Q: What does HSE06 with spin-orbit coupling give for the scandium iridium indium boride Sc2Ir5InB2 (#127)?
A: The smallest energy separation ΔE between EF and a Weyl or Dirac crossing with the HSE06 hybrid functional is 0.05 eV, the ΔkW of the Weyl points nearest EF (HSE06) is 0.00 Å⁻¹, the smallest HSE06 gap on a spherical surface surrounding the Weyl or Dirac crossing closest to the Fermi energy is 0.054 eV and the log10 conduction-band electron density (cm⁻³, HSE06, T = 300 K) is 19.8.